Computed values

Te2As2Se [C2/m] / HSE06+D3(BJ) / theoretical VBM–CBM gap: 0.80 eV [experimental value: Te2As2Se (amorphous): optical gap = 0.89 eV (optical absorption edge)]
Hf1 O6 Pb2 Zr1 [Imm2] / MACE-MPA-0 (machine-learned potential) / volume: 16.0 Å3/atom